Q: What does r2SCAN+rVV10 give for La2Ti3O9 in C2/m?
A: The net spin moment is 0.0 μB per atom.